Simulation summary

A two-dimensional crystal of NbWSe4 was studied in PBEsol, where its length of lattice vector a equals 3.354 Å, its cell parameter along the b axis equals 5.805 Å, its ⟨d_NN⟩ equals 2.538 Å, its geometric thickness (center to center of the outermost atoms) equals 3.407 Å and its mean interatomic distance between selenium and its 3 nearest neighbouring atoms equals 2.556 Å.
1T-platinum diselenide (+1.5% biaxial strain in the (0001) plane) was studied in PBE+D3(BJ), where its length of lattice vector a equals 3.828 Å and its c-axis length equals 4.722 Å. In experiments on unstrained PtSe2 (CdI2 type, P-3m1), a = 3.732, c = 5.072 Å.